Calculated properties

- gaseous P2H4, name: diphosphane: r2SCAN-D4//ωB97X-D3(BJ) (remark: this method's mean absolute error is over its lab check's limit) ionization energy without geometry relaxation 9.54 eV
- gaseous TeHEt, name: ethylhydridotellurium: B2GP-PLYP-D3(BJ)//ωB97X-D3(BJ) (remark: not checked against measurements) ionization energy without geometry relaxation 8.19 eV, adiabatic ionisation energy 8.16 eV, adiabatic electron affinity (AEA) with the anion as a loose complex of fragments -0.02 eV, anion vertical detachment energy (anion consists of loosely bound fragments) 2.04 eV
- gaseous NiS, name: nickel monosulfide: CCSD(T)//ωB97X-D3(BJ) (remark: not checked against measurements) ionization energy without geometry relaxation 8.65 eV, adiabatic ionisation energy 8.69 eV
- gaseous Ti(NH2)3, name: triamidotitanium: ωB97M-V//ωB97X-D3(BJ) (remark: not checked against measurements) ionization energy without geometry relaxation 6.68 eV, adiabatic ionisation energy 6.49 eV
- gaseous SiCl3(OtBu), name: (tert-butoxy)trichlorosilane: ωB97M-V//ωB97X-D3(BJ) (remark: not checked against measurements) ionization energy without geometry relaxation 10.75 eV, adiabatic ionisation energy 9.89 eV, adiabatic electron affinity 0.24 eV, anion vertical detachment energy 2.47 eV
- gaseous Se(iPr)2, name: diisopropylselenium: ωB97M-V//ωB97X-D3(BJ) ionization energy without geometry relaxation 7.92 eV
- gaseous SiF3(acac), name: (acetylacetonato)trifluorosilane: B2GP-PLYP-D3(BJ)//ωB97X-D3(BJ) (remark: not checked against measurements) ionization energy without geometry relaxation 10.10 eV, adiabatic ionization energy (rearranged cation) 9.44 eV, EA_v 0.65 eV, adiabatic electron affinity 1.11 eV, anion vertical detachment energy 1.51 eV
- gaseous WF6(NHMe2), name: (dimethylamine)hexafluorotungsten: PBE0-D3(BJ)//ωB97X-D3(BJ) (remark: not checked against measurements) ionization energy without geometry relaxation 11.58 eV, AIE (cation is a loosely bound fragment complex) 8.36 eV, EA_v 1.51 eV, adiabatic electron affinity (AEA) with the anion as a loose complex of fragments 2.60 eV, anion vertical detachment energy (anion consists of loosely bound fragments) 3.73 eV
- gaseous ZnH(vinyl), name: hydrido(vinyl)zinc: ωB97M-V//ωB97X-D3(BJ) (remark: not checked against measurements) ionization energy without geometry relaxation 9.99 eV, adiabatic ionisation energy 9.18 eV
- gaseous TaH4, name: tantalum tetrahydride: PBE0-D3(BJ)//ωB97X-D3(BJ) (remark: not checked against measurements) ionization energy without geometry relaxation 7.91 eV, adiabatic ionisation energy 7.89 eV, EA_v 1.16 eV, adiabatic electron affinity 1.29 eV, anion vertical detachment energy 1.42 eV
- gaseous CF3C≡CF, name: tetrafluoropropyne: PBE0-D3(BJ)//ωB97X-D3(BJ) ionization energy without geometry relaxation 11.83 eV, adiabatic ionisation energy 11.41 eV
- gaseous SnF, name: tin monofluoride: CCSD(T)//ωB97X-D3(BJ) (remark: not checked against measurements) ionization energy without geometry relaxation 7.30 eV, adiabatic ionisation energy 7.24 eV, EA_v 1.05 eV, adiabatic electron affinity 1.12 eV, anion vertical detachment energy 1.18 eV
- gaseous TeEtCl, name: chloro(ethyl)tellurium: r2SCAN-D4//ωB97X-D3(BJ) (remark: not checked against measurements) ionization energy without geometry relaxation 8.10 eV, adiabatic ionisation energy 8.06 eV, EA_v 0.51 eV, adiabatic electron affinity 1.61 eV, anion vertical detachment energy 2.50 eV
- gaseous IrFCl2, name: dichlorofluoroiridium: PBE0-D3(BJ)//ωB97X-D3(BJ) (remark: not checked against measurements) ionization energy without geometry relaxation 10.01 eV, EA_v 2.94 eV, adiabatic electron affinity 3.15 eV, anion vertical detachment energy 3.39 eV
- gaseous BH(NH2), name: amidohydridoboron: CCSD(T)//ωB97X-D3(BJ) (remark: not checked against measurements) ionization energy without geometry relaxation 8.05 eV, adiabatic ionisation energy 6.92 eV
- gaseous GaCl2(OH), name: dichloro(hydroxo)gallium: ωB97M-V//ωB97X-D3(BJ) (remark: not checked against measurements) ionization energy without geometry relaxation 11.97 eV, adiabatic ionisation energy 11.18 eV, EA_v 0.18 eV, adiabatic electron affinity 1.52 eV, anion vertical detachment energy 2.89 eV